DFT results

* rhombohedral KRbSn2O3 (R-3m, no. 166): DFT-PBE (remark: doubtful: the cell and its end members may not have kept one structure) formation energy referenced to the R-3m phases of Rb2Sn2O3 and K2Sn2O3 2.343 meV/atom